Computed values

At the LAK level, the (010) surface of Mg5ZnO6 (space group Cmmm) (19.0 Å film) shows a VBM depth below vacuum of 4.54 eV.
At the PBEsol level, Ti2CrN3 (space group P-3m1) shows a magnetization M of 0.33 μ_B/atom.